Simulation summary

We ran diffusion Monte Carlo on cohesion (with LDA's fixed nodes) on H2O (space group I41/amd) and found that its atomisation energy per atom calculated with diffusion QMC is 3.54 eV atom⁻¹. Experiment gives H2O (ice, P63/mmc) a cohesive energy of 977.22 kJ/mol (270 K, enthalpy of atomisation from thermochemical data).